Calculated properties

crystal & system & theory & remark & ⁶⁷Zn NQCC (C_Q) [MHz] \\
\hline
amorphous InGaZnO4 generated with a cooling rate of 270 K/ps & Zn atom (bonded to 4 O; 3.89 Å from the defect) at an O vacancy holding one H (charge -1; as H on metal; the missing O was bonded to 2 In, 1 Ga and 1 Zn; nearest metals Ga at 1.8 Å, Zn at 1.9 Å, In at 2.3 Å, In at 3.5 Å and In at 3.6 Å) & HSE06 on r2SCAN geometries & such values missed their lab check; a learned potential made the glass; metals trap two of the electrons, and in HSE06 such forms are almost never as stable as charge +1; includes a lasting rearrangement of the glass & 20.7 \\